First-principles data

reduced-density amorphous InGaZnO4 (ρ = 5.24 g cm⁻³), In atom (bonded to 5 O; 3.35 Å from the defect) at interstitial H (charge -1; as H on metal; nearest metals Zn at 1.6 Å, Zn at 1.7 Å, In at 3.3 Å, Zn at 3.4 Å and Zn at 3.4 Å) by r²SCAN (remark: not checked against measurements; a learned potential made the glass; usually not the lowest form at this charge; without the cell's charged background, about 0.2 eV higher per unit of positive charge; with the core hole its sign may differ) => initial-state In 1s core-level binding energy shift relative to the In average in the defect-free film 0.31 eV, In 1s BE shift (initial state only, same atom, defective minus pristine) 0.04 eV